Simulation summary

According to DFT-r2SCAN, a vacancy on Zn's site in zinc-blende ZnSe (F-43m) (charge -2) (remark: a lower structure may have been missed; this charge state may not be the stable one) has a distance from the vacancy site to its 4 nearest Se neighbors of 2.31 Å.